We ran r²SCAN with HSE06 band edges on interstitial Ar in 4H-SiC in P63mc (remark: the carriers may be the host's own; a lower state may be missing) and found that its ZPL energy for hole capture by the 0 charge state is 1.76 eV, its dFC (hole capture, initial charge state 0) is 0.63 eV, its average phonon energy ⟨ħω⟩ for hole trapping at a defect of charge 0 is 85 meV, its lower bound on the Huang–Rhys factor S for hole capture in charge state 0 is 7.4, its classical barrier for nonradiative hole capture in charge state 0 is 0.51 eV and its PL FWHM (300 K, hole capture, initial charge 0) is 0.56 eV. We ran DD-RSH-CAM on Si incorporated on the S sublattice in molybdenite (MoS2) in P63/mmc (remark: not converged with the cell's size) and found that its zero-phonon line for electron capture in charge state 0 is 1.00 eV, its Franck–Condon shift for electron capture at charge 0 is 0.09 eV, its ⟨ħω⟩ (e⁻ capture, initial q = 0) is 41 meV, its lower bound to the Huang-Rhys S factor for electron capture at a centre in charge state 0 is 2.2, its classical activation energy for non-radiative electron capture by a centre of charge 0 is 2.27 eV and its emission peak energy for radiative electron capture in charge state 0 is 0.91 eV. We ran DFT-HSE06 on interstitial Cu in ZrSiO4 in I41/amd (remark: a lower state may be missing; the carriers may be the host's own; this method missed its lab check on levels) and found that its zero-phonon line for electron capture in charge state +2 is 4.31 eV, its Franck–Condon shift for electron capture at charge +2 is 1.38 eV, its ⟨ħω⟩ (e⁻ capture, initial q = +2) is 69 meV, its classical activation energy for non-radiative electron capture by a centre of charge +2 is 1.56 eV, its emission peak energy for radiative electron capture in charge state +2 is 2.93 eV and its PL band width W(300 K) for electron capture by the +2 state is 0.78 eV. We ran DD-RSH-CAM on Zr on Dy's site in Dy2O3 in Ia-3 (on the 8a site with 6 O neighbours at a mean 2.28 Å) (remark: a lower state may be missing; this method missed its lab check on levels) and found that its ZPL energy for hole capture by the 0 charge state is 6.08 eV, its dFC (hole capture, initial charge state 0) is 1.26 eV, its average phonon energy ⟨ħω⟩ for hole trapping at a defect of charge 0 is 57 meV, its lower bound on the Huang–Rhys factor S for hole capture in charge state 0 is 22.2, its classical barrier for nonradiative hole capture in charge state 0 is 4.59 eV and its free-to-bound emission peak (radiative hole capture, initial q = 0) is 4.81 eV. We ran r²SCAN+rVV10 with HSE06 band edges on C incorporated on the Se sublattice in gamma-InSe in R3m (on the 3a site with 3 In neighbours at a mean 2.65 Å) and found that its zero-phonon line for electron capture in charge state 0 is 0.85 eV, its Franck–Condon shift for electron capture at charge 0 is 0.09 eV and its PL band width W(300 K) for electron capture by the 0 state is 0.16 eV. We ran r²SCAN with HSE06 band edges on W incorporated on the Ga sublattice in CuAu-ordered Ga0.5Al0.5As (an ordered alloy) and found that its ZPL energy for hole capture by the 0 charge state is 1.14 eV, its dFC (hole capture, initial charge state 0) is 0.08 eV and its PL FWHM (300 K, hole capture, initial charge 0) is 0.15 eV. When Zn incorporated on the Y sublattice in yttrium aluminum garnet (Al5O12Y3) is calculated with DFT-HSE06 (remark: a lower state may be missing; not checked against measurements), the zero-phonon line for electron capture in charge state 0 is 5.16 eV, the Franck–Condon shift for electron capture at charge 0 is 1.31 eV, the ⟨ħω⟩ (e⁻ capture, initial q = 0) is 67 meV, the classical activation energy for non-radiative electron capture by a centre of charge 0 is 2.84 eV, the emission peak energy for radiative electron capture in charge state 0 is 3.86 eV and the PL band width W(300 K) for electron capture by the 0 state is 0.75 eV. We ran DFT-HSE06 on Be incorporated on the In sublattice in ordered In0.125Al0.875N in Cm (an ordered alloy) (remark: not checked against measurements) and found that its zero-phonon line for electron capture in charge state 0 is 3.52 eV, its Franck–Condon shift for electron capture at charge 0 is 1.16 eV, its ⟨ħω⟩ (e⁻ capture, initial q = 0) is 63 meV, its lower bound to the Huang-Rhys S factor for electron capture at a centre in charge state 0 is 18.4, its classical activation energy for non-radiative electron capture by a centre of charge 0 is 1.20 eV and its emission peak energy for radiative electron capture in charge state 0 is 2.36 eV.